{"formula": "Zn8Hf12N9", "sg": "P-3, trigonal", "xc": "r2SCAN meta-GGA", "formation enthalpy [eV/atom]": -1.19}
{"formula": "Ti5V7O28", "sg": "R3, rhombohedral", "xc": "r²SCAN+U", "formation enthalpy [eV/atom]": -2.61}
{"formula": "Ca2Hf3O8", "sg": "P-1, triclinic", "xc": "HSE06 hybrid DFT", "formation enthalpy [eV/atom]": -3.43}
{"formula": "Y4MgGeSi2", "sg": "I4/mcm, tetragonal", "xc": "r2SCAN meta-GGA", "formation enthalpy [eV/atom]": -0.79}
{"formula": "TaGeSi", "sg": "P3212, trigonal", "xc": "r2SCAN meta-GGA", "formation enthalpy [eV/atom]": -0.30}
{"formula": "RePt3", "sg": "R-3m, rhombohedral", "xc": "r2SCAN meta-GGA", "formation enthalpy [eV/atom]": -0.07}
{"formula": "MgCu4Sn-type PrMgNi4", "xc": "r2SCAN meta-GGA", "formation enthalpy [eV/atom]": -0.24}
{"formula": "SrSc2W4Sb", "sg": "Cmcm", "xc": "r2SCAN meta-GGA", "formation enthalpy [eV/atom]": -0.30}